DFT results

Mg3Zn3S2Se4 (Cm) (-1% uniaxial strain along [010]) was studied in MACE-MPA-0 (machine-learned potential), where its volume equals 24.1 Å³/atom. Within r2SCAN, CaAgSi3 (I4mm) is found to have a phonon-limited resistivity at 300 K of 29.3 μΩ cm. Sr2SBr2 (#166) was studied in PET-OMAD-S+D3(BJ) (machine-learned potential), where its lowest optical phonon at the zone centre (negative if imaginary) equals 60.55 cm⁻¹. In5Al (#12) (in the In5Sn lattice) was studied in HSE12s, where its calculated band gap equals 0.00 eV.